Calculated properties

| compound | symmetry | case | theory | remark | result |
|---|---|---|---|---|---|
| clean α-Al2O3(0001) surface | - | C atom (in C11H10Co2O5; bonded to O and Co; one of 5 alike) of the adsorbed product of the step CCTBA → CO* + C11H10Co2O5* (CCTBA dissociates at its Co-C bond), coverage 0.73 per nm² | r2SCAN ΔSCF on r2SCAN+rVV10 geometries | not checked against measurements; the product may have lower forms; less sure, as electrons probably drifted into a level that the hole pulls down | core-level C 1s binding-energy shift (relative to C bonded to O and Co in gaseous CCTBA, a mean over 6 such atoms) -1.06 eV; final-state (screening) part of the C 1s shift (relative to C bonded to O and Co in gaseous CCTBA, a mean over 6 such atoms) -0.97 eV |
| clean m-ZrO2(-111) | - | C atom (in C2H6N; bonded to 3 H and N; C-N 1.44 Å) of reacted Zr(NMe2)4 (split into C6H18N3Zr (on O and Zr) and C2H6N (on Zr)), coverage 0.75 per nm² | PBEsol ΔSCF on r2SCAN+rVV10 geometries | not checked against measurements; other products may be lower | C 1s XPS binding-energy shift referenced to the 8-atom mean for C bonded to 3 H and N in gaseous Zr[N(CH3)2]4 -0.80 eV |
| α-cristobalite SiO2(101) with 4.9 single silanols per nm² | - | C atom (in C6H19N3Sb; bonded to 3 H and N; C-N 1.45 Å; one of 4 alike) of reacted Sb(NMe2)3 (turned into C6H19N3Sb (with H from the slab, on O)), coverage 0.61 per nm² | PBEsol ΔSCF on r2SCAN+rVV10 geometries | not checked against measurements; other products may be lower; less sure, as electrons probably drifted into a level that the hole pulls down | core-level C 1s binding-energy shift (relative to C bonded to 3 H and N in gaseous Sb(NMe2)3) 0.43 eV |
| clean (0001) surface of β-Si3N4 | - | C atom (in C2F3; bonded to 2 F and C, and to Si of the surface) of reacted hexafluorobutadiene (split into C2F3 (on N and Si), C2F2 (on N and Si) and F (on Si)), coverage 0.67 per nm² | r2SCAN ΔSCF on r2SCAN+rVV10 geometries | not checked against measurements; the surface is metastable, as it has a lower form; other products may be lower; less sure, as electrons probably drifted into a level that the hole pulls down | C 1s core-level shift (CLS) from the line of C with bonds to 2 F and to C in gas-phase C4F6 -1.55 eV; C 1s BE shift due to final-state effects (ref. C bound to 2 F and C in C4F6 vapour) -1.30 eV |
| a-HfO2 (6.7 OH/nm²) | - | C atom (in a molecule with no bond to the surface; bonded to 3 C and Ru; one of 2 alike) of intact adsorbed Ru(EtCp)2, coverage 0.84 per nm² | PBEsol ΔSCF on r2SCAN+rVV10 geometries | not checked against measurements; one small patch, and a learned potential made the glass | core-level C 1s binding-energy shift (relative to C bonded to 3 C and Ru in gaseous Ru(EtCp)2) -0.74 eV |
| clean C54-TiSi2(001) slab | - | C atom (in C3H8N; bonded to 2 H, N and C) of reacted Ti(NEtMe)4 (split into C9H24N3Ti (on Si and Ti) and C3H8N (on Ti)), coverage 0.64 per nm² | r2SCAN ΔSCF on r2SCAN+rVV10 geometries | not checked against measurements; the thin slab distorts; the surface is metastable, as it has a lower form; other products may be lower | core-level C 1s binding-energy shift (relative to C bonded to 2 H, N and C in gaseous Ti(NEtMe)4, after adding the adsorbate-free surface's work function) -1.50 eV; initial-state part of the C 1s shift (relative to C bonded to 2 H, N and C in gaseous Ti(NEtMe)4, after adding the adsorbate-free surface's work function) 0.41 eV; final-state (screening) part of the C 1s shift (relative to C bonded to 2 H, N and C in gaseous Ti(NEtMe)4, after adding the adsorbate-free surface's work function) -1.91 eV |
| 4H-SiC | #186 | Ge-Ti pair (Ge(Si)–Ti(Si)), 4H polytype, charge 0, on the Si site with 4 C at 1.89 to 1.90 Å and the Si site with 4 C at 1.88 to 1.89 Å, atom: C with 2 Si at 1.86 Å, 1 Ge at 1.95 Å and 1 Ti at 2.01 Å, 2.0 Å from the defect | HSE06 ΔSCF on r2SCAN geometries | such values missed their lab check | C 1s binding energy shift with respect to the corresponding site in the pristine bulk -0.36 eV; C 1s core-level shift with respect to the site-averaged pristine bulk value -0.33 eV |
| bare Ge(100) in the p(2×2) buckled-dimer reconstruction | - | C atom (bonded to H and 2 C, and to Ge of the surface) of intact adsorbed MgCp2, coverage 0.78 per nm² | PBEsol ΔSCF on r2SCAN+rVV10 geometries | not checked against measurements; partly dissociated, with a bond stretched by over 18% | ΔBE(C 1s) vs. C bonded to H, 2 C and Mg in MgCp2(g) -0.78 eV |
| Cl/Si0.5Ge0.5(100)-(2×1) with two Cl per dimer, one on each atom | - | C atom (in C5H5; bonded to 2 C, and to Si of the surface) of reacted MgCp2 (turned into C10H10ClMg (with Cl from the slab, on Cl and Si)), coverage 0.82 per nm² | r2SCAN ΔSCF on r2SCAN+rVV10 geometries | not checked against measurements; one random arrangement of the alloy; other products may be lower; less sure, as electrons probably drifted into a level that the hole pulls down | ΔBE(C 1s) vs. C bonded to H, 2 C and Mg in MgCp2(g) -0.72 eV; ΔBE_final(C 1s) vs. C bonded to H, 2 C and Mg in gas-phase Mg(C5H5)2 -2.19 eV |
| uncovered (110) face of molybdenum | - | C atom (bonded to H and 2 C, and to 3 Mo of the surface) of intact adsorbed Ru(EtCp)2, coverage 0.89 per nm² | RPBE ΔSCF on r2SCAN+rVV10 geometries | not checked against measurements; partly dissociated, with a bond stretched by over 18% | EB(C 1s) + Φ(adsorbate-free surface) − EB(C 1s of C bonded to H, 2 C and Ru in gaseous Ru(EtCp)2, heavy neighbors at 1.43, 1.43 and 2.18 Å) -0.84 eV |
| hydroxylated wurtzite ZnO(0001), with 5.6 bridging OH per nm² | - | C atom (in C5H13InNO; bonded to 2 H, C and In) of the adsorbed product of the step O-InMe(dmp)* + H2O → O-In(OH)(dmp)* + CH4 (earlier: InMe2(dmp) binds at O-H and loses Me as CH4; dmp = 3-dimethylaminopropyl), coverage 0.92 per nm² | HSE06 ΔSCF on r2SCAN+rVV10 geometries | not checked against measurements; the slab has an unscreened polarization field; the product may have lower forms | core-level C 1s binding-energy shift (relative to C bonded to 2 H, C and In in gaseous InMe2(dmp)) -1.41 eV |
| uncovered (110) face of tantalum | - | C atom (in C2H6N; bonded to 3 H and N; one of 2 alike) of the adsorbed product of the step Hf(NMe2)4 → Hf(NMe2)3* + NMe2*, coverage 0.81 per nm² | RPBE ΔSCF on r2SCAN+rVV10 geometries | not checked against measurements; the product may have lower forms | core-level C 1s binding-energy shift (relative to C bonded to 3 H and N in gaseous Hf(NMe2)4, a mean over 8 such atoms, after adding the adsorbate-free surface's work function) -0.76 eV |
| SiO2 on the polar faces of 4H-SiC (model 4) | - | C atom (bonded to 1 C at 1.52 Å and 3 Si at 1.96 to 2.01 Å; 1.6 Å from the defect's centre; 1.3 Å into the 4H-SiC from the interface at the Si face (0001) of 4H-SiC) at a regular C-C bond with added F (charge +1; 0.2 Å into the 4H-SiC from the interface at the Si face (0001) of 4H-SiC) in a stack | r2SCAN ΔSCF on HSE06 geometries | atoms' shifts narrowly missed their lab check; one small model of the interface; the passivant doesn't stay bonded at the defect; a bond of the stack has broken; the named bond stays whole, and another breaks | C 1s binding energy minus its average over interior sites of the 4H-SiC without the defect 1.71 eV |
| bare Ru(0001) | - | C atom (in C6H18HfN3; bonded to 3 H and N; C-N 1.45 Å; one of 5 alike) of the adsorbed product of the step Hf(NMe2)4 → Hf(NMe2)3* + NMe2*, coverage 0.99 per nm² | RPBE ΔSCF on r2SCAN+rVV10 geometries | not checked against measurements; the product may have lower forms; the hole is probably overscreened in this small cell; a charge-transfer final state, so the main line may lie higher | core-level C 1s binding-energy shift (relative to C bonded to 3 H and N in gaseous Hf(NMe2)4, a mean over 8 such atoms, after adding the adsorbate-free surface's work function) 0.36 eV |
| clean (010) surface of β-Ga2O3 | - | C atom (in C2H6N; bonded to 3 H and N; C-N 1.40 Å) of reacted SiH(NMe2)3 (split into C4H12N2Si (on Ga and O), H (on Ga) and C2H6N (on Ga)), coverage 0.73 per nm² | PBEsol ΔSCF on r2SCAN+rVV10 geometries | not checked against measurements; the surface is metastable, as it has a lower form; other products may be lower | ΔEB(C 1s) relative to gas-phase 3DMAS (C bound to 3 H and N) 0.10 eV |
| hydroxylated anatase TiO2(001), with 4.7 terminal OH per nm² | - | C atom (in C6H18N3Ti; bonded to 3 H and N; one of 6 alike) of the adsorbed product of the step O-H* + Ti(NMe2)4 → O-Ti(NMe2)3* + HNMe2, coverage 0.78 per nm² | PBEsol ΔSCF on r2SCAN+rVV10 geometries | not checked against measurements; the real surface's full reconstruction is left out; the product may have lower forms | C 1s core-level shift vs. C bonded to 3 H and N in gas-phase Ti(NMe2)4, averaged over 8 such atoms -0.20 eV |